Relaxed structures from a DFT study of these cases, among others:
- the reaction N(surface) + 3 HBr(g) → 3 Br(surface) + NH3(g) on initially bare AlN(10-10), after replacing 1.1 N per nm² by 3 Br each
- the reaction N(surface) + 3/2 Br2(g) → 3 Br(surface) + 1/2 N2(g) on initially bare AlN(10-10), after replacing 1.1 N per nm² by 3 Br each
- the removal of one surface atom as AlBr3(g) on initially bare AlN(10-10), after replacing 1.1 N per nm² by 3 Br each
- the reaction N(surface) + 3 HBr(g) → 3 Br(surface) + NH3(g) on initially bare AlN(10-10), after replacing 2.2 N per nm² by 3 Br each
- the reaction N(surface) + 3/2 Br2(g) → 3 Br(surface) + 1/2 N2(g) on initially bare AlN(10-10), after replacing 2.2 N per nm² by 3 Br each
- the removal of one surface atom as AlBr3(g) on initially bare AlN(10-10), after replacing 2.2 N per nm² by 3 Br each
- the reaction N(surface) + 3 HBr(g) → 3 Br(surface) + NH3(g) on initially bare AlN(10-10), after replacing 3.2 N per nm² by 3 Br each
- the reaction N(surface) + 3/2 Br2(g) → 3 Br(surface) + 1/2 N2(g) on initially bare AlN(10-10), after replacing 3.2 N per nm² by 3 Br each

They can include metastable forms and reference structures, such as a clean host or a free molecule. Learned potentials proposed many of the starting structures, and made any amorphous part.

The surface at one coverage (Al48Br3N47), relaxed in r2SCAN+rVV10 with the first 48 atoms held:
98
Lattice="10.556 0 0 -4.6852 8.7729 0 0 0 28" pbc="T T F"
N 8.3 0.931 2.001
N 0.482 2.393 2
N 3.22 3.856 2
N 5.958 5.318 2
N -1.861 6.78 2
N 0.877 8.242 2
Al 1.306 0.851 2.201
Al 4.044 2.313 2.201
Al 6.782 3.775 2.202
Al -1.037 5.237 2.201
Al 1.701 6.699 2.201
Al 4.439 8.161 2.201
Al 6.656 0.716 2.763
N 3.024 0.928 2.84
Al -1.162 2.178 2.763
N 5.762 2.39 2.84
Al 1.576 3.64 2.763
N -2.057 3.853 2.84
Al 4.313 5.102 2.763
N 0.681 5.315 2.84
Al -3.505 6.564 2.763
N 3.419 6.777 2.84
Al -0.767 8.026 2.763
N -4.399 8.239 2.84
N 6.92 0.221 4.64
N -0.898 1.683 4.64
N 1.84 3.146 4.64
N 4.577 4.608 4.64
N -3.241 6.07 4.64
N -0.503 7.532 4.64
Al -0.009 0.019 4.68
Al 2.728 1.482 4.68
Al 5.466 2.944 4.681
Al -2.352 4.406 4.681
Al 0.386 5.868 4.68
Al 3.124 7.33 4.68
Al 5.277 0.003 5.512
N 1.644 0.218 5.535
Al 8.015 1.465 5.512
N 4.381 1.68 5.535
Al 0.197 2.927 5.512
N 7.119 3.143 5.536
Al 2.934 4.389 5.512
N -0.699 4.605 5.535
Al 5.673 5.851 5.512
N 2.039 6.067 5.535
Al -2.146 7.314 5.512
N 4.777 7.529 5.535
Al 1.363 0.734 7.345
N 8.286 0.96 7.315
Al 4.095 2.205 7.337
N 0.469 2.406 7.346
Al 6.854 3.657 7.343
N 3.201 3.863 7.315
Al -0.992 5.122 7.331
N 5.953 5.325 7.332
Al 1.756 6.594 7.324
N -1.862 6.823 7.347
Al 4.509 8.064 7.317
N 0.861 8.269 7.318
N 3.432 6.774 8.126
Al 6.636 0.746 8.199
Al 9.363 2.194 8.237
N 5.72 2.419 8.239
Al 1.56 3.681 8.198
N -2.066 3.872 8.215
Al 4.286 5.111 8.184
N 0.661 5.332 8.168
Al -3.525 6.599 8.197
N -4.415 8.27 8.214
N 3.023 0.973 8.265
Al -0.747 8.072 8.251
N 6.995 0.176 9.908
Al 3.271 7.311 9.91
Al 2.557 1.465 10.029
Al 5.581 3.043 10.014
N 4.51 4.59 10.042
Al 0.334 5.772 9.978
N -3.21 6.029 10.03
N 9.637 1.647 10.098
N 1.849 3.203 10.053
Al -2.316 4.347 10.095
N -0.462 7.5 10.078
Al 5.852 8.748 10.103
Al 0.129 3.023 10.727
Al 5.632 5.912 10.691
N 1.947 6.282 10.729
Al -2.187 7.418 10.677
N 7.146 3.117 10.845
N 4.817 7.451 10.812
N 1.63 0.175 10.851
Al 7.897 1.478 10.88
N -0.683 4.575 10.86
Al 2.804 4.628 10.967
Al 1.132 8.024 10.985
Br 4.389 1.601 11.599
Br 7.146 0.194 12.966
Br 2.896 4.272 13.241

The surface at one coverage (Al48Br6N46), relaxed in r2SCAN+rVV10 with the first 48 atoms held:
100
Lattice="10.556 0 0 -4.6852 8.7729 0 0 0 28" pbc="T T F"
N 8.3 0.931 2.001
N 0.482 2.393 2
N 3.22 3.856 2
N 5.958 5.318 2
N -1.861 6.78 2
N 0.877 8.242 2
Al 1.306 0.851 2.201
Al 4.044 2.313 2.201
Al 6.782 3.775 2.202
Al -1.037 5.237 2.201
Al 1.701 6.699 2.201
Al 4.439 8.161 2.201
Al 6.656 0.716 2.763
N 3.024 0.928 2.84
Al -1.162 2.178 2.763
N 5.762 2.39 2.84
Al 1.576 3.64 2.763
N -2.057 3.853 2.84
Al 4.313 5.102 2.763
N 0.681 5.315 2.84
Al -3.505 6.564 2.763
N 3.419 6.777 2.84
Al -0.767 8.026 2.763
N -4.399 8.239 2.84
N 6.92 0.221 4.64
N -0.898 1.683 4.64
N 1.84 3.146 4.64
N 4.577 4.608 4.64
N -3.241 6.07 4.64
N -0.503 7.532 4.64
Al -0.009 0.019 4.68
Al 2.728 1.482 4.68
Al 5.466 2.944 4.681
Al -2.352 4.406 4.681
Al 0.386 5.868 4.68
Al 3.124 7.33 4.68
Al 5.277 0.003 5.512
N 1.644 0.218 5.535
Al 8.015 1.465 5.512
N 4.381 1.68 5.535
Al 0.197 2.927 5.512
N 7.119 3.143 5.536
Al 2.934 4.389 5.512
N -0.699 4.605 5.535
Al 5.673 5.851 5.512
N 2.039 6.067 5.535
Al -2.146 7.314 5.512
N 4.777 7.529 5.535
Al 1.369 0.745 7.317
Al 4.109 2.2 7.339
N 0.446 2.404 7.335
Al 6.84 3.661 7.348
N 3.231 3.861 7.305
Al -0.991 5.122 7.319
N 5.954 5.327 7.343
Al 1.74 6.612 7.292
N -1.874 6.8 7.333
Al 4.499 8.077 7.316
N 0.87 8.296 7.317
N 8.269 0.975 7.363
N 0.68 5.325 8.112
N 3.416 6.764 8.088
N 3.032 0.964 8.217
Al 1.565 3.67 8.159
N 8.455 3.876 8.25
Al 4.292 5.124 8.193
Al -3.519 6.601 8.242
Al -0.758 8.054 8.234
N -4.4 8.263 8.155
Al 6.634 0.725 8.308
Al 9.371 2.194 8.314
N 5.733 2.441 8.338
Al 3.157 7.2 9.845
N 1.877 3.173 9.938
Al 0.354 5.772 9.905
N 6.927 0.094 10.026
Al 2.557 1.442 9.969
Al 5.391 3.098 10.038
Al -2.223 4.567 10.001
N -0.443 7.477 9.964
Al -4.561 8.757 9.973
N -0.837 1.632 10.14
N 4.486 4.711 10.106
N 7.278 6.108 10.108
N -0.637 4.56 10.749
N 4.695 7.692 10.712
N 1.686 0.16 10.816
N 1.943 6.195 10.784
Al 0.228 3.015 10.872
Al -2.057 7.408 10.911
Al 8.416 0.574 11.038
Al 2.727 4.535 10.953
Al 5.563 6.085 11.002
Al 1.014 7.9 11.14
Br 4.349 1.673 11.617
Br 7.215 3.153 11.588
Br 1.653 3.539 12.968
Br -0.742 7.286 12.996
Br 7.352 0.074 13.141
Br 5.464 5.647 13.26

The surface at one coverage (Al48Br9N45), relaxed in r2SCAN+rVV10 with the first 48 atoms held:
102
Lattice="10.556 0 0 -4.6852 8.7729 0 0 0 28" pbc="T T F"
N 8.3 0.931 2.001
N 0.482 2.393 2
N 3.22 3.856 2
N 5.958 5.318 2
N -1.861 6.78 2
N 0.877 8.242 2
Al 1.306 0.851 2.201
Al 4.044 2.313 2.201
Al 6.782 3.775 2.202
Al -1.037 5.237 2.201
Al 1.701 6.699 2.201
Al 4.439 8.161 2.201
Al 6.656 0.716 2.763
N 3.024 0.928 2.84
Al -1.162 2.178 2.763
N 5.762 2.39 2.84
Al 1.576 3.64 2.763
N -2.057 3.853 2.84
Al 4.313 5.102 2.763
N 0.681 5.315 2.84
Al -3.505 6.564 2.763
N 3.419 6.777 2.84
Al -0.767 8.026 2.763
N -4.399 8.239 2.84
N 6.92 0.221 4.64
N -0.898 1.683 4.64
N 1.84 3.146 4.64
N 4.577 4.608 4.64
N -3.241 6.07 4.64
N -0.503 7.532 4.64
Al -0.009 0.019 4.68
Al 2.728 1.482 4.68
Al 5.466 2.944 4.681
Al -2.352 4.406 4.681
Al 0.386 5.868 4.68
Al 3.124 7.33 4.68
Al 5.277 0.003 5.512
N 1.644 0.218 5.535
Al 8.015 1.465 5.512
N 4.381 1.68 5.535
Al 0.197 2.927 5.512
N 7.119 3.143 5.536
Al 2.934 4.389 5.512
N -0.699 4.605 5.535
Al 5.673 5.851 5.512
N 2.039 6.067 5.535
Al -2.146 7.314 5.512
N 4.777 7.529 5.535
N 8.268 0.931 7.328
Al 4.076 2.204 7.331
N 0.511 2.415 7.338
Al 6.81 3.668 7.32
Al -0.981 5.151 7.301
N 5.95 5.335 7.324
Al 1.778 6.598 7.324
N -1.879 6.803 7.313
N 0.855 8.263 7.342
Al 1.352 0.702 7.376
N 3.212 3.889 7.351
Al 4.553 8.051 7.358
Al -1.169 2.196 8.017
N 8.515 3.812 8.122
N 0.681 5.315 8.13
Al 6.636 0.725 8.235
N 5.727 2.373 8.194
Al 4.321 5.167 8.227
Al -0.826 8.054 8.213
N -4.404 8.263 8.151
N 2.998 0.991 8.327
Al 1.576 3.668 8.262
Al -3.552 6.657 8.261
N 3.417 6.848 8.258
Al 5.39 2.894 9.945
Al -2.3 4.326 9.87
Al 0.456 5.899 9.874
N -0.531 7.489 9.95
N 4.619 4.576 9.991
N -3.182 5.984 9.955
N 6.886 0.256 10.129
Al 2.771 1.52 10.137
Al 3.051 7.314 10.06
N 1.858 3.18 10.183
Br -0.806 1.52 10.442
N 2.015 6.02 10.741
N 6.965 3.352 10.767
Al 3.002 4.552 10.85
N -0.782 4.857 10.773
Al 0.518 8.635 10.876
N 4.464 1.615 11.047
Al 6.096 5.204 11.037
Al -1.798 6.579 11.054
Al 7.471 1.684 11.202
Al 0.361 3.566 11.317
Br 1.82 0.088 11.776
Br 4.732 7.319 11.775
Al 4.465 1.768 12.936
Br 0.304 7.678 13.019
Br 3.981 4.176 13.106
Br 7.495 5.682 13.094
Br 6.978 1.641 13.512
Br 0.432 3.112 13.523
Br 3.527 1.352 14.965

The surface at one coverage (Al48Br12N44), relaxed in r2SCAN+rVV10 with the first 48 atoms held:
104
Lattice="10.556 0 0 -4.6852 8.7729 0 0 0 28" pbc="T T F"
N 8.3 0.931 2.001
N 0.482 2.393 2
N 3.22 3.856 2
N 5.958 5.318 2
N -1.861 6.78 2
N 0.877 8.242 2
Al 1.306 0.851 2.201
Al 4.044 2.313 2.201
Al 6.782 3.775 2.202
Al -1.037 5.237 2.201
Al 1.701 6.699 2.201
Al 4.439 8.161 2.201
Al 6.656 0.716 2.763
N 3.024 0.928 2.84
Al -1.162 2.178 2.763
N 5.762 2.39 2.84
Al 1.576 3.64 2.763
N -2.057 3.853 2.84
Al 4.313 5.102 2.763
N 0.681 5.315 2.84
Al -3.505 6.564 2.763
N 3.419 6.777 2.84
Al -0.767 8.026 2.763
N -4.399 8.239 2.84
N 6.92 0.221 4.64
N -0.898 1.683 4.64
N 1.84 3.146 4.64
N 4.577 4.608 4.64
N -3.241 6.07 4.64
N -0.503 7.532 4.64
Al -0.009 0.019 4.68
Al 2.728 1.482 4.68
Al 5.466 2.944 4.681
Al -2.352 4.406 4.681
Al 0.386 5.868 4.68
Al 3.124 7.33 4.68
Al 5.277 0.003 5.512
N 1.644 0.218 5.535
Al 8.015 1.465 5.512
N 4.381 1.68 5.535
Al 0.197 2.927 5.512
N 7.119 3.143 5.536
Al 2.934 4.389 5.512
N -0.699 4.605 5.535
Al 5.673 5.851 5.512
N 2.039 6.067 5.535
Al -2.146 7.314 5.512
N 4.777 7.529 5.535
Al 1.318 0.695 7.335
N 8.279 0.918 7.331
Al 4.075 2.208 7.312
N 0.501 2.431 7.331
Al 6.823 3.698 7.294
N 3.208 3.898 7.348
Al -0.975 5.143 7.311
N 5.927 5.349 7.337
Al 1.784 6.612 7.336
N -1.874 6.785 7.337
N 0.861 8.259 7.347
Al 4.555 8.042 7.363
Al -1.176 2.208 8.031
N 5.772 2.373 8.083
N -2.046 3.83 8.134
Al 6.639 0.731 8.242
N 2.966 0.946 8.193
N 0.71 5.341 8.19
Al -0.819 8.058 8.212
N -4.405 8.251 8.157
Al 1.592 3.664 8.283
Al 4.304 5.149 8.286
Al 6.994 6.64 8.301
N 3.39 6.856 8.35
Al 5.502 2.882 9.805
Al 8.242 4.318 9.909
Al 0.313 5.933 9.869
Al 2.656 1.426 9.956
N 4.618 4.531 9.988
N 7.33 5.959 10.023
N -0.519 7.564 10.018
N 1.843 3.138 10.132
Al 3.215 7.539 10.088
N 6.834 0.324 10.188
Br -0.8 1.549 10.375
N 4.28 1.843 10.696
N 6.974 3.331 10.803
N -0.785 4.838 10.785
Al 5.036 0.159 10.989
Al 3.458 3.586 11.093
Al 6.025 5.098 11.114
Al -1.875 6.673 11.077
Al 0.394 3.532 11.287
Al 7.492 1.699 11.389
Br 2.016 6.007 11.553
Br 1.835 0.105 11.744
Br 4.883 7.363 11.735
Br 4.532 4.125 13.133
Br -2.713 5.664 13.19
Br 0.277 8.371 13.213
Br 0.898 3.178 13.447
Br 8.026 1.453 13.542
Br -4.203 8.526 15.217
Al -3.107 6.604 15.657
Br -0.972 6.722 16.338
Br 6.229 4.86 16.379
